crystal & symmetry & method & result \\
\hline
Ag$_{2}$RhMg$_{3}$ & P4/mmm & GGA-PBEsol & cell volume per atom 16.6 A^3/atom \\
PbRbSbBr$_{4}$Cl$_{2}$ & C2 & revTPSS & electron effective mass m* 0.75 mₑ \\